Simulation summary

Sc<sub>2</sub>BiSe (10-14) (R-3m) / r2SCAN meta-GGA / surface energy: 0.45 J/m2
Al<sub>5</sub>As<sub>3</sub>Se<sub>3</sub> (Pmm2) / r2SCAN+rVV10 / formation energy: -0.78 eV/atom